First-principles data

[ωB97X-D3(BJ)] gas-phase Rh(hfac)(CO) + HCl oxidative addition yielding RhH(hfac)Cl(CO), hfac: hexafluoroacetylacetonate: change in entropy from reactants to products at 298 K and 1 bar = -144.1 J/(mol K), ΣZPE(products) − ΣZPE(reactants) = 9.3 kJ/mol
[ωB97X-D3(BJ)] the gas-phase protolysis SiHCl(OH)2 + H2O → SiH(OH)3 + HCl: change in entropy from reactants to products at 298 K and 1 bar = -7.4 J/(mol K), ΣZPE(products) − ΣZPE(reactants) = -5.0 kJ/mol
[ωB97X-D3(BJ)] homogeneous gas-phase protolytic reaction between BBr(NH2)2 and NH3 producing B(NH2)3 and HBr: change in entropy from reactants to products at 298 K and 1 bar = 13.0 J/(mol K), ΣZPE(products) − ΣZPE(reactants) = -11.2 kJ/mol
[ωB97X-D3(BJ)] the gas-phase silylation RhCl3 + Si2Cl6 → Rh(SiCl3)Cl2 + SiCl4 (remark: a ground state's spin is unsure): change in entropy from reactants to products at 298 K and 1 bar = -6.5 J/(mol K), ΣZPE(products) − ΣZPE(reactants) = 1.4 kJ/mol
[ωB97X-D3(BJ)] homogeneous gas-phase protolytic reaction between Si(OCH3)4 and HBr producing SiBr(OCH3)3 and CH3OH: change in entropy from reactants to products at 298 K and 1 bar = 17.6 J/(mol K), ΣZPE(products) − ΣZPE(reactants) = 10.2 kJ/mol
[ωB97X-D3(BJ)] the gas-phase silylation Mo(CH2CHCH2)Cp(CO)2 + Si2Cl6 → Mo(SiCl3)Cp(CO)2 + SiCl3CH2CHCH2 (remark: an atom bridges the metal and another atom in the product): change in entropy from reactants to products at 298 K and 1 bar = 34.3 J/(mol K), ΣZPE(products) − ΣZPE(reactants) = -2.6 kJ/mol